DFT results

According to r2SCAN, lanthanum diffusion by exchange with a vacancy in orthorhombic rhodium monosilicide (RhSi) (space group #62) (at a Si lattice site with a paired Si vacancy, cell axes ordered b < a < c) (remark: not checked against measurements; may not be converged with the cell's size; the host rearranges differently round the pair and the lone vacancy) has a solute-vacancy binding energy (positive if they attract) of 2.04 eV. According to optB86b-vdW on r²SCAN geometries, bismuth diffusion by exchange with a vacancy in cubic trinickel silicide (Ni3Si) (space group #221) (Bi substituting for Ni together with an Ni vacancy as the initial state, whose lowest-energy solute-vacancy complex places Bi on an Si site) (remark: not checked against measurements; the host rearranges differently round the pair and the lone vacancy) has a solute-vacancy binding energy (positive if they attract) of 1.68 eV.